Task: estimate the r2SCAN meta-GGA result for La2RuZn16 (R3m, No. 160).
Answer: V/N 16.2 Å^3/atom

Q: What does r2SCAN meta-GGA give for Li2MgTi9O20 (Pm)?
A: The 3d orbital population per Ti atom (occupied states) is 1.9, the normalized first moment of the occupied Ti 3d projected density of states about the VBM is -3.03 eV, the 2p orbital population per O atom (occupied states) is 4.9 and the normalized first moment of the occupied O 2p projected density of states about the VBM is -2.20 eV.